Simulation summary

Q: What does r2SCAN give for Hf3MgN in Pm-3m, cubic?
A: The volume is 17.5 Å³ per atom.